{"compound": "BaSiF₆", "space_group": "Fm3̄m, No. 225", "method": "r2SCAN", "static permittivity": 4.4}
{"compound": "Cs₂SbO₃F", "space_group": "I4mm, No. 107", "method": "PBEsol", "remark": "doubtful", "mean electron mass [electron masses]": 0.46}
{"compound": "AlB3AsSb3", "space_group": "Pmm2", "method": "r2SCAN", "energy of formation [eV per atom]": 0.20}
{"compound": "MoSTe", "space_group": "C2/m, No. 12", "system": "at the lattice parameters of HfSTe", "method": "r2SCAN", "net moment [μB per atom]": 0.65}
{"compound": "ZrSn2S5Se", "space_group": "P3m1", "method": "MACE-MPA-0+D3(BJ) (machine-learned potential)", "lowest optical phonon at the zone centre (negative if imaginary) [cm⁻¹]": 25.12}
{"compound": "ScRh2PtB", "space_group": "P4/mmm", "method": "SCAN", "volume [Å³ per atom]": 13.9}
{"compound": "CsAgF₅", "space_group": "C2/m, No. 12", "method": "r2SCAN", "density of states within about 0.2 eV of the Fermi level [states/eV per atom]": 0.074}
{"compound": "Na₂LaBiTe₂S₂", "space_group": "P2/m, No. 10", "method": "OFR2", "remark": "doubtful", "hole mass (harmonic mean over directions) [m_e]": 0.527}